Within SCAN, rhombohedral Y3Sc4N7 (R-3m, No. 166) (R-3m order with 43% unlike pairs) (remark: doubtful: it includes the strain energy of another functional's geometry) is found to have a ΔHf of -2.09 eV per atom.